First-principles data

Crystal  Space group  System  Functional  E_step(unrelaxed) − E_step(relaxed) per step period [meV]  Number of extra broken bonds per step period relative to the terraces (2.94 Å cutoff)  Repeat distance along the step [angstrom]  Height of the surface step [angstrom]
Co  Fm-3m  step along [010] on the (100) surface, unreconstructed, one layer high, from the vicinal (401) surface with terraces 6.9 Å wide  GGA-PBEsol  58  2  3.46  1.73